Simulation summary

| formula | symmetry | case | functional | remark | result |
|---|---|---|---|---|---|
| Li2Cr2O7 | P-1 | - | r²SCAN+rVV10 | - | ρ_calc 2.82 g cm⁻³; cohesive energy E_c 4.78 eV atom⁻¹ |
| trigonal Hf3TaVSi3N | P-31m | - | DFT-r2SCAN | - | ρ_calc 10.82 g cm⁻³; cohesive energy E_c 6.70 eV atom⁻¹; DOS at E_F 0.489 per eV per atom |
| monoclinic Sr2Dy2Cu4Mg2S9 | C2/m | - | DFT-r2SCAN | - | shear modulus 31 GPa; Young's modulus of elasticity 80 GPa |
| orthorhombic calcium lead sulfide CaPbS2 | Cmmm | - | r²SCAN+rVV10 | - | volume per atom 25 A^3/atom |
| orthorhombic RbKAgSeCl | Cmc21 | - | HSE06 with spin-orbit coupling | - | HSE06+SOC band gap 1.39 eV; VBM spin splitting (HSE06) 0.000 meV; HSE06 linear spin-splitting constant α_VBM 0.10 eV Å; HSE06 Rashba fraction of the VBM spin texture 48 %; fraction of the valence-band-edge spin texture along a single axis (HSE06) 100 %; HSE06-calculated overall uniaxial share of spin polarisation at the valence band edge 100 % |
| monoclinic Be2B2PN5(42-1) | C2 | - | DFT-r2SCAN | may be polar | γ_surf 2.5 J m⁻² |
| Nb3MoN6 | P21/m | - | DFT-r2SCAN | - | formation enthalpy -1.0 eV atom⁻¹ |
| trirutile-type MgTa2O6(100) | - | - | PET-MAD, on structures that it relaxed and DFT didn't | on (100), with the saddle 1.20 eV below the gas | activation energy for dissociative chemisorption of H2O(g) (ML potential energies and geometries) 0.00 eV |
| orthorhombic chromium molybdenum oxide Cr2MoO6 | Pbcn | - | r²SCAN+U | - | bulk modulus K 220 GPa |
| Ti24Nb25Ge23 | Pm | neutral Nb vacancy | DFT-r2SCAN | - | change in total cell magnetization due to one vacancy 0.00 Bohr magnetons |
| trigonal Hf8Zr8C12F9(10-10) | P-3m1 | slab: large | learned potential, on a structure that it relaxed and DFT didn't | - | adsorption energy of CO predicted by a machine-learned interatomic potential on its own optimized structure, with no DFT optimization -3.43 eV |
| monoclinic copper zinc titanium nitride CuZnTi4N3(001) | Cm | - | RPBE | - | adsorption energy of CO calculated with the RPBE functional -0.82 eV |
| orthorhombic V3(PO4)2 | Cmce | - | DFT-HSE06 | - | volume per atom 10 A^3/atom |
| lithium niobate-type MgGeO3 | - | - | r²SCAN+rVV10 | - | electron density-of-states effective mass 0.39 mₑ; density of states effective mass of holes m_dh 7.14 mₑ; smallest splitting between the lowest and next conduction bands near the conduction band minimum 4.87 eV; effective electron mass m_n* in the direction of lowest mass 0.35 mₑ; heaviest principal electron mass 0.43 mₑ; absolute CBM offset between spin channels 0.00 eV |
| orthorhombic cesium rubidium calcium hydride CsRb2CaH5(001) | Immm | - | r²SCAN+rVV10 | - | γ_surf 0.3 J m⁻² |
| Mg9PdSi10P20 | P1 | - | DFT-r2SCAN | - | bulk modulus K 80 GPa |
| cubic ruthenium oxide RuO2 | Pa-3 | - | DFT-r2SCAN | - | magnetization M 0.0 μB per atom |
| tetragonal barium calcium copper oxide Ba2Ca2Cu3O8 | I4/mmm | - | DFT-r2SCAN | - | largest site-resolved magnetic moment 0.68 Bohr magnetons; μ_0M_s 0.00 T; magnitude of the spin polarisation P at the Fermi energy 0.00 %; energy gain of the FM state over the most stable alternative spin configuration -33 meV per magnetic atom |
| rhombohedral Na2Pb(OH)6 | R-3 | - | r²SCAN+rVV10 | - | shear modulus 23 GPa; Young's modulus of elasticity 57 GPa |
| orthorhombic intermetallic Pt5Ga3(411) | Pmma | - | DFT-r2SCAN | - | γ_surf 1.3 J m⁻² |
| monoclinic K9Sc6Sb7Se24 | C2/m | - | r²SCAN+rVV10 | - | formation enthalpy -1.2 eV atom⁻¹ |
| monoclinic calcium tungsten oxide Ca2WO5 | P21/c | - | DFT-r2SCAN | - | shear modulus 63 GPa; Young's modulus of elasticity 161 GPa |
| hexagonal intermetallic RuOs3 | P63/mmc | - | DFT-r2SCAN | - | magnetization M 0.0 μB per atom |
| rhombohedral yttrium bismuth sulfide Y4Bi3S | R-3m | - | r²SCAN+rVV10 | - | formation enthalpy -1.4 eV atom⁻¹ |